Calculated properties

zincblende GaAs, defect pair of a substitutional boron impurity at the gallium site and a substitutional oxygen impurity at the arsenic site, in its lowest form at each charge by HSE06 => charge-state transition level (+/-) referenced to the VBM 0.71 eV, pressure coefficient of ε(+1/-1) − EV -63 meV/GPa, pressure derivative of the (+1/-1) level depth below the conduction-band minimum 181 meV/GPa
4H-SiC, defect pair of a carbon-on-silicon antisite and a hydrogen interstitial, on the quasi-cubic site of Si, net spin 1 μB at charge 0 and 0 μB at charge -1 by HISS (remark: this method missed its lab check) => acceptor ionization energy (0/-) 2.99 eV, charge-state transition level (0/-) under the CBM 0.69 eV
wurtzite AlN (P6_3mc, hexagonal), substitutional silicon impurity at the nitrogen site by r2SCAN with HSE06 band edges (remark: an unsure finite-size correction; may be too deep; the host's gap may be too narrow; this method missed its lab check) => charge-state transition level (5+/3+) referenced to the VBM 1.43 eV, charge-state transition level (5+/3+) under the CBM 4.17 eV, charge-state transition level (3+/2+) referenced to the VBM 1.46 eV, charge-state transition level (3+/2+) under the CBM 4.14 eV
zinc-blende AlAs (F-43m), vacancy of Al, in its lowest form at each charge by r2SCAN (remark: the spin is unsure; not checked against measurements) => acceptor ionization energy (0/-) 0.57 eV, pressure coefficient of ε(0/-1) − EV -15 meV/GPa, pressure derivative of the (0/-1) level depth below the conduction-band minimum -5 meV/GPa
diamond-cubic Ge (Fd-3m, cubic), substitutional phosphorus by DD-RSH-CAM + a hydrogenic model with r2SCAN's band mass (remark: an unsure finite-size correction; spin-orbit coupling matters here, and is left out; too shallow, from the light mass at Γ; not converged with the cell's size; this method missed its lab check) => charge-state transition level (+/0) referenced to the VBM 0.71 eV, donor ionization energy (+/0) 0.00 eV; vs experiment: Ge (Fd-3m): defect level below the conduction band = 12.89 meV (for P, donor, ground state 1S (lowest valley-orbit level)), defect level below the conduction band = 0.0128 eV (for P, donor ionisation energy)
h-BN (P6_3/mmc, hexagonal), substitutional oxygen impurity at the nitrogen site by HSE06 (remark: the host's gap may be too narrow; this method missed its lab check) => charge-state transition level (+/-) referenced to the VBM 4.73 eV, charge-state transition level (+/-) under the CBM 0.78 eV
zinc-blende GeSi (F-43m), interstitial Mn by r2SCAN with HSE06 band edges (remark: a lower state may be missing; less sure for a partly filled d or f shell; a charge may not be stable) => charge-state transition level (2+/+) referenced to the VBM 0.24 eV, charge-state transition level (2+/+) under the CBM 0.86 eV
free-standing InSe monolayer with an Hf adatom by HSE06 (remark: such values missed their lab check) => charge-state transition level (2+/+) referenced to the VBM 0.53 eV, charge-state transition level (2+/+) under the CBM 1.74 eV, (+2/+1) charge transition level relative to the vacuum level -5.91 eV
monoclinic HfO2 (P2_1/c, monoclinic), substitutional technetium impurity at the hafnium site, net spin 1 μB at charge +2 and 2 μB at charge +1 by HISS (remark: this method missed its lab check) => charge-state transition level (2+/+) referenced to the VBM 1.15 eV, charge-state transition level (2+/+) under the CBM 5.43 eV
a vacancy of Sn in free-standing monolayer 1T-SnSe2 by r2SCAN+rVV10 (remark: the carrier is lower when delocalised; such values missed their lab check) => charge-state transition level (-/2-) referenced to the VBM 1.65 eV, charge-state transition level (-/2-) under the CBM -0.55 eV, (-1/-2) charge transition level relative to the vacuum level -4.69 eV
alpha-Al2O3 (R-3c, rhombohedral), substitutional sulfur impurity at the oxygen site, net spin 0 μB at charge +2 and 1 μB at charge +1 by HSE06 (remark: one charge is never the lowest (negative U)) => charge-state transition level (2+/+) referenced to the VBM 1.85 eV, charge-state transition level (2+/+) under the CBM 6.26 eV
diamond cubic Si (Fd-3m), Pt on Si's site, net spin 1 μB at charge +1 and 0 μB at charge 0 by HISS (remark: the spin is unsure; this method missed its lab check) => charge-state transition level (+/0) referenced to the VBM 0.45 eV, donor ionization energy (+/0) 0.97 eV; vs experiment: Si (Fd-3m): defect level above the valence band = 0.32 eV (for Pt, donor, deep), defect level below the conduction band = 0.85 eV (for Pt, donor)
As2Se3 (C2/m, monoclinic), hydrogen interstitial by HSE06 (remark: a lower state may be missing; this method missed its lab check) => charge-state transition level (+/-) referenced to the VBM 0.74 eV, charge-state transition level (+/-) under the CBM 0.29 eV
single Ge atom adsorbed on a suspended 2H-WSe2 monolayer by r2SCAN+rVV10 (remark: such values missed their lab check) => charge-state transition level (2+/+) referenced to the VBM -0.23 eV, charge-state transition level (2+/+) under the CBM 1.93 eV, (+2/+1) charge transition level relative to the vacuum level -5.57 eV, charge-state transition level (+/0) referenced to the VBM 0.43 eV, donor ionization energy (+/0) 1.27 eV, (+1/0) charge transition level relative to the vacuum level -4.92 eV
β-Si3N4 (P63/m), C on Si's site next to interstitial H, in its lowest form at each charge by DD-r2SCAN (remark: not checked against measurements) => charge-state transition level (-/3-) referenced to the VBM 5.22 eV, pressure coefficient of ε(-1/-3) − EV 26 meV/GPa, pressure derivative of the (-1/-3) level depth below the conduction-band minimum -12 meV/GPa
CuAu-ordered GaAlAs2 (P-4m2), Li on Ga's site, an ordered alloy by r2SCAN with HSE06 band edges => charge-state transition level (-/2-) referenced to the VBM 0.40 eV, charge-state transition level (-/2-) under the CBM 1.45 eV
AlSb (F-43m), Zn on Al's site by DD-RSH-CAM (remark: spin-orbit coupling matters here, and is left out; may be too deep; this method missed its lab check) => acceptor ionization energy (0/-) 0.27 eV, charge-state transition level (0/-) under the CBM 1.52 eV; vs experiment: AlSb (F-43m): defect level above the valence band = 33 meV (for Zn, acceptor, ionization energy), defect level above the valence band = 33 meV (for Zn, acceptor, ionisation energy)
α-AlF3 (R-3c, rhombohedral), substitutional carbon impurity at the fluorine site by G₀W₀@r2SCAN + r2SCAN relaxation energies (remark: a charge may not be stable; an unsure finite-size correction; the host's gap may be too narrow; not converged with the cell's size; not checked against measurements) => charge-state transition level (2-/3-) referenced to the VBM 12.38 eV
GaAl7N8 (Cm), Cd on Al's site, an ordered alloy, on the 2a site with 4 N neighbours at a mean 1.90 Å by r2SCAN with HSE06 band edges + a polaron self-interaction correction (remark: may be too deep; the host's gap may be too narrow; this method missed its lab check) => acceptor ionization energy (0/-) 1.26 eV, charge-state transition level (0/-) under the CBM 3.97 eV
hexagonal La2O3 (P-3m1), vacancy of O next to interstitial H, in its lowest form at each charge by HSE06 (remark: the spin is unsure; not checked against measurements) => charge-state transition level (2-/3-) referenced to the VBM 4.99 eV
alpha-Ga2O3 (R-3c, rhombohedral), substitutional zirconium impurity at the gallium site by HSE06 + a hydrogenic model with r2SCAN's band mass (remark: less sure for a partly filled d or f shell; the host's gap may be too narrow; this method missed its lab check) => charge-state transition level (+/0) referenced to the VBM 4.62 eV, donor ionization energy (+/0) 0.02 eV
greenockite (CdS), substitutional carbon impurity at the cadmium site by G₀W₀@r2SCAN + r2SCAN+rVV10 relaxation energies (remark: not converged with the cell's size; not checked against measurements) => charge-state transition level (2+/+) referenced to the VBM 1.27 eV, charge-state transition level (+/0) referenced to the VBM 2.37 eV
N on Se's site in free-standing monolayer 1T-PtSe2 by HSE06 (remark: the carrier is lower when delocalised; such values missed their lab check) => charge-state transition level (+/0) referenced to the VBM -0.34 eV, donor ionization energy (+/0) 2.32 eV, (+1/0) charge transition level relative to the vacuum level -6.47 eV
ZrHfO4 (P-1, triclinic), substitutional phosphorus impurity at the zirconium site, an ordered alloy by HSE06 (remark: the host's gap may be too narrow; this method missed its lab check) => charge-state transition level (+/-) referenced to the VBM 3.22 eV, charge-state transition level (+/-) under the CBM 2.22 eV